Simulation summary

crystal & symmetry & functional & remark & formation energy [eV per atom] \\
\hline
LiNbO3-type ZnGeO3 & R3c & DFT-LDA & doubtful: it includes the strain energy of another functional's geometry & -1.9 \\